Formula & System & Theory & Remark & Result \\
\hline
dissociative electron capture by TiCl(NH$_{2}$)$_{3}$ in the gas phase giving TiCl(NH$_{2}$)$_{2}$ + NH$_{2}$⁻ & - & ωB97M-V//ωB97X-D3(BJ) & not checked against measurements & 0 K thermochemical threshold energy 2.75 eV \\
c-BN & H$_\text{i}$ center, charge +1 & HSE & from a small supercell, whose images affect the defect strongly & distance between H and its nearest N neighbour 1.01 Å; distance between H and its nearest B neighbour 1.40 Å; distance between H and its 2nd closest neighboring N atom 1.69 Å; d(H–B) for the 2nd–3rd nearest B atoms 1.84 Å \\
O vacancy near the interface between amorphous HfO$_{2}$ and monolayer WSe$_{2}$, HfO$_{2}$ on top & 2.0 Å into the amorphous HfO2 from interface 1, total charge 0, reaction: the O vacancy + H2 → 2 H on its cations & RPBE & one path at one site in one model; the start was held apart, and is no minimum; the H2 is bound to the site; not checked against measurements & reaction energy -1.49 eV \\
the reaction SiH3Cl* → SiH3* + Cl* on Si-terminated C54-TiSi2(111) & - & harmonic transition-state theory on r2SCAN+rVV10//rev-vdW-DF2 & the same calculation in rev-vdW-DF2 missed its lab check on barriers; a pose with a barely broken bond is lower & log₁₀ of the forward rate constant k$_{f}$ (s⁻¹) at 200 °C 8.9; log₁₀ of the forward rate constant k$_{f}$ (s⁻¹) at 300 °C 9.2; log₁₀ of the forward rate constant k$_{f}$ (s⁻¹) at 400 °C 9.4 \\